Crystal  Space group  Theory  Volume [Å³/atom]
TaMo₂ReS₈  P2/m  r²SCAN+D3(BJ)  18.1